| Crystal | Case | Method | Remark | Result |
|---|---|---|---|---|
| regular Si-Si bond with added 2 F near the interface of SiO2 on Si0.5Ge0.5(001) strained to Si | 1.6 Å into the Si0.5Ge0.5 from interface 1 | TASK | one site in one model; one charge is only metastable; the same calculation in HSE06 missed its lab check | transition level above valence band of Si0.5Ge0.5 (+2/+1) -0.74 eV |
| Si dangling bond (backed by two Si and one Ge) with N in place of the Si near the interface of HfO2/SiO2 on Si0.5Ge0.5(001) strained to Si | 0.6 Å into the Si0.5Ge0.5 from interface 1, the upper (001) face of Si0.5Ge0.5 against SiO2 | r2SCAN | one site in one model; one charge is only metastable; the same calculation in HSE06 missed its lab check | transition level above valence band of Si0.5Ge0.5 (-1/-2) 0.55 eV |
| Si vacancy with added H near the interface of pseudomorphic Si0.5Ge0.5 on Si(001) | 3.4 Å into the Si from interface 1 | HISS | one site in one model; one charge is only metastable; the same calculation in HSE06 missed its lab check | transition level above valence band of Si0.5Ge0.5 (+1/0) -0.21 eV; transition level above valence band of Si0.5Ge0.5 (-1/-2) 0.89 eV |